Calculated properties

According to r2SCAN, the ordered LiMg$_{0.5}$Zn$_{0.5}$N(11$\bar{2}$0) surface (R3m) (film thickness 3.5 Å) has a surface formation energy of 1.1 J/m^2. According to rev-vdW-DF2, the AlCa$_{2}$O$_{6}$Ta(010) surface (P2$_{1}$/c) (film thickness 5.4 Å) (remark: doubtful: it includes the strain energy of another functional's geometry) has a surface formation energy of 1.5 J/m^2. According to PET-OMAD-S (machine-learned potential), the (001) surface of Y2ZrAs3 (I4/mmm) (16.8 Å film) has a surface formation energy of 0.7 J/m^2. According to PET-OMat-S+D3(BJ) (machine-learned potential), the Al$_{2}$FeLiO$_{6}$(010) surface (C2/m) (film thickness 4.2 Å) (remark: not the ground state) has a surface formation energy of 1.8 J/m^2. According to r2SCAN, the Ag$_{3}$Au$_{4}$Sn$_{2}$(110) surface (C2/m) (film thickness 7.7 Å) has a surface formation energy of 0.7 J/m^2. According to EAM (force field), the Cu$_{4}$Pt$_{3}$(100) surface (C2/m) (film thickness 5.2 Å) has a surface formation energy of 2.1 J/m^2. According to PBEsol, the BiCa$_{2}$MnO$_{6}$(010) surface (C2/m) (film thickness 8.3 Å) (remark: not the ground state) has a surface formation energy of 1.0 J/m^2. At the PBEsol level, the CrNTa(10$\bar{1}$0) surface (P31m) (film thickness 4.4 Å) shows a surface formation energy of 2.8 J/m^2.